Computed values

In-doped Si₃Ge (P-4m2, 3.12% of Ge sites substituted, 3.8×10²⁰ cm⁻³), ordered alloy, periodically repeated neutral dopants, lattice constants fixed at the undoped r2SCAN values, no SOC by TASK on r²SCAN geometries (remark: the same calculation in HSE06 missed its lab check) -> plasma effective mass of holes (undoped host, rigid bands, same carrier density) 0.295 m₀, unscreened intraband plasma energy ħω_p of the dopant-free host with the Fermi level rigidly shifted to the same hole density 1.33 eV
2H-MoSe₂:P (P63/mmc, [P] = 6.7×10²⁰ cm⁻³, 2.08% of Se sites), neutral dopants periodically arranged in the layered bulk, cell fixed to the undoped r2SCAN+rVV10 one, spin-orbit interaction omitted by HSE06 on r²SCAN+rVV10 geometries (remark: this method missed its lab check) -> plasma effective mass of holes (undoped host, rigid bands, same carrier density) 0.911 m₀, unscreened intraband plasma energy ħω_p of the dopant-free host with the Fermi level rigidly shifted to the same hole density 1.01 eV
S-doped InAlP₂ (P4̅m2), 6.25% S_P, 1.4×10²¹ cm⁻³, ordered alloy, periodically repeated neutral dopants, lattice constants fixed at the undoped r2SCAN values, no SOC by LAK on r²SCAN geometries (remark: the same calculation in HSE06 missed its lab check) -> m*_opt (undoped host, rigid bands, same electron concentration) 0.489 m₀, unscreened ħω_p (undoped host, rigid bands, same electron concentration) 1.96 eV
GaAlAs2 (P-4m2) with C on 6.25% of the As sites (1.4×10²¹ cm⁻³), ordered alloy, periodic array of neutral dopants, at the undoped r2SCAN lattice, no spin-orbit coupling by TASK on r²SCAN geometries (remark: the same calculation in HSE06 missed its lab check) -> plasma effective mass of holes (undoped host, rigid bands, same carrier density) 0.503 m₀, unscreened intraband plasma energy ħω_p of the dopant-free host with the Fermi level rigidly shifted to the same hole density 1.94 eV
c-BN:C (F-43m) with C_N on 6.25% of N sites, 5.3×10²¹ cm⁻³, periodic dopants in charge state q = 0, undoped lattice parameters from r2SCAN, w/o SOC by HSE06 on r²SCAN geometries (remark: this method missed its lab check) -> plasma effective mass of holes (undoped host, rigid bands, same carrier density) 0.738 m₀, unscreened intraband plasma energy ħω_p of the dopant-free host with the Fermi level rigidly shifted to the same hole density 3.15 eV
crystalline GaP (F-43m) containing 6.25 Sn_Ga impurities per hundred Ga sites (1.5×10²¹ cm⁻³), periodic dopants in charge state q = 0, undoped lattice parameters from r2SCAN, w/o SOC by HSE06 on r²SCAN geometries (remark: this method missed its lab check; the sampled k-points may miss some valleys) -> optical mass of the pristine host at the same free-electron density with compensating jellium 0.405 m₀, unscreened plasma frequency of the undoped host with the same number of electrons in a jellium background 2.29 eV
GaAlAs2 (P-4m2) with Te on 6.25% of the As sites (1.4×10²¹ cm⁻³), ordered alloy, periodic array of neutral dopants, at the undoped r2SCAN lattice, no spin-orbit coupling by TASK on r²SCAN geometries (remark: the same calculation in HSE06 missed its lab check) -> m*_opt (undoped host, rigid bands, same electron concentration) 0.382 m₀, unscreened ħω_p (undoped host, rigid bands, same electron concentration) 2.22 eV
Si3Ge (P-4m2) with As on 1.04% of the Si sites (3.8×10²⁰ cm⁻³), ordered alloy, periodic array of neutral dopants, site beside 2 Si and 2 Ge, at the undoped r2SCAN lattice, site symmetry mm2, no spin-orbit coupling by DFT-r2SCAN (remark: the same calculation in HSE06 missed its lab check; another form is close in energy, and other methods may prefer it) -> m*_opt (undoped host, rigid bands, same electron concentration) 0.432 m₀, unscreened ħω_p (undoped host, rigid bands, same electron concentration) 1.10 eV
GaAlAs2 (P-4m2) with Si on 12.5% of the Al sites (1.4×10²¹ cm⁻³), ordered alloy, periodic array of neutral dopants, at the undoped r2SCAN lattice, no spin-orbit coupling by TASK on r²SCAN geometries (remark: the same calculation in HSE06 missed its lab check) -> m*_opt (undoped host, rigid bands, same electron concentration) 0.382 m₀, unscreened ħω_p (undoped host, rigid bands, same electron concentration) 2.22 eV
AlP (F-43m) with Zn on 3.12% of the Al sites (7.6×10²⁰ cm⁻³), periodic array of neutral dopants, at the undoped r2SCAN lattice, no spin-orbit coupling by HSE06 on r²SCAN geometries (remark: this method missed its lab check) -> plasma effective mass of holes (undoped host, rigid bands, same carrier density) 0.616 m₀, unscreened intraband plasma energy ħω_p of the dopant-free host with the Fermi level rigidly shifted to the same hole density 1.30 eV
AlP (space group F-43m) doped with 7.6×10²⁰ cm⁻³ Si occupying 3.12% of the Al sublattice, periodic dopants in charge state q = 0, undoped lattice parameters from r2SCAN, w/o SOC by LAK on r²SCAN geometries (remark: the same calculation in HSE06 missed its lab check) -> m*_opt (undoped host, rigid bands, same electron concentration) 0.450 m₀, unscreened ħω_p (undoped host, rigid bands, same electron concentration) 1.53 eV
AlP (F-43m) with S on 6.25% of the P sites (1.5×10²¹ cm⁻³), periodic array of neutral dopants, at the undoped r2SCAN lattice, no spin-orbit coupling by DFT-r2SCAN (remark: the same calculation in HSE06 missed its lab check) -> m*_opt (undoped host, rigid bands, same electron concentration) 0.458 m₀, unscreened ħω_p (undoped host, rigid bands, same electron concentration) 2.14 eV
P4̅m2 InAlP₂ with C at 3.4×10²⁰ cm⁻³ on 1.56% of P sites, ordered alloy, periodically repeated neutral dopants, lattice constants fixed at the undoped r2SCAN values, no SOC by DFT-r2SCAN (remark: the same calculation in HSE06 missed its lab check) -> plasma effective mass of holes (undoped host, rigid bands, same carrier density) 0.589 m₀, unscreened intraband plasma energy ħω_p of the dopant-free host with the Fermi level rigidly shifted to the same hole density 0.893 eV
Cd-doped InAlP₂ (P-4m2, 3.12% of Al sites substituted, 3.4×10²⁰ cm⁻³), ordered alloy, periodically repeated neutral dopants, lattice constants fixed at the undoped r2SCAN values, no SOC by TASK on r²SCAN geometries (remark: the same calculation in HSE06 missed its lab check) -> hole optical effective mass (undoped host, same hole concentration, jellium background) 0.581 m₀, unscreened ħω_p (undoped host, same hole concentration in jellium) 0.898 eV
InAlP2 (P-4m2) with Mg on 6.25% of the In sites (6.8×10²⁰ cm⁻³), ordered alloy, periodic array of neutral dopants, at the undoped r2SCAN lattice, no spin-orbit coupling by HSE06 on r²SCAN geometries (remark: this method missed its lab check) -> plasma effective mass of holes (undoped host, rigid bands, same carrier density) 0.637 m₀, unscreened intraband plasma energy ħω_p of the dopant-free host with the Fermi level rigidly shifted to the same hole density 1.21 eV
diamond (Fd-3m) with As_C defects at a concentration of 1.4×10²¹ cm⁻³ (site fraction 0.781%), periodic dopants in charge state q = 0, undoped lattice parameters from r2SCAN, w/o SOC by DFT-r2SCAN (remark: the same calculation in HSE06 missed its lab check) -> m*_opt (undoped host, rigid bands, same electron concentration) 0.410 m₀, unscreened ħω_p (undoped host, rigid bands, same electron concentration) 2.16 eV
2H-MoS₂:Sb (P63/mmc, [Sb] = 3.7×10²⁰ cm⁻³, 1% of S sites), neutral dopants periodically arranged in the layered bulk, cell fixed to the undoped r2SCAN+rVV10 one, spin-orbit interaction omitted by r²SCAN on r²SCAN+rVV10 geometries (remark: the same calculation in HSE06 missed its lab check) -> plasma effective mass of holes (undoped host, rigid bands, same carrier density) 0.785 m₀, unscreened intraband plasma energy ħω_p of the dopant-free host with the Fermi level rigidly shifted to the same hole density 0.805 eV
c-BN:O (F-43m) with O_N on 1.56% of N sites, 1.3×10²¹ cm⁻³, periodic dopants in charge state q = 0, undoped lattice parameters from r2SCAN, w/o SOC by LAK on r²SCAN geometries (remark: the same calculation in HSE06 missed its lab check) -> m*_opt (undoped host, rigid bands, same electron concentration) 0.426 m₀, unscreened ħω_p (undoped host, rigid bands, same electron concentration) 2.07 eV
AlP (space group F-43m) doped with 3.8×10²⁰ cm⁻³ Se occupying 1.56% of the P sublattice, periodic dopants in charge state q = 0, undoped lattice parameters from r2SCAN, w/o SOC by DFT-r2SCAN (remark: the same calculation in HSE06 missed its lab check) -> m*_opt (undoped host, rigid bands, same electron concentration) 0.387 m₀, unscreened ħω_p (undoped host, rigid bands, same electron concentration) 1.16 eV
AlSb (space group F-43m) doped with 2.7×10²⁰ cm⁻³ Si occupying 1.56% of the Sb sublattice, regular array of uncharged dopant atoms, r2SCAN+rVV10-optimized cell of the undoped host, spin-orbit effects omitted by LAK on r²SCAN geometries (remark: the same calculation in HSE06 missed its lab check) -> plasma effective mass of holes (undoped host, rigid bands, same carrier density) 0.405 m₀, unscreened intraband plasma energy ħω_p of the dopant-free host with the Fermi level rigidly shifted to the same hole density 0.954 eV
SrTiO₃ in the cubic Pm-3m structure with 3.7% of the Ti atoms replaced by W (6.2×10²⁰ cm⁻³), periodic dopants in charge state q = 0, undoped lattice parameters from r2SCAN, w/o SOC by TASK on r²SCAN geometries (remark: the same calculation in HSE06 missed its lab check) -> m*_opt (undoped host, rigid bands, same electron concentration) 0.774 m₀, unscreened ħω_p (undoped host, rigid bands, same electron concentration) 1.49 eV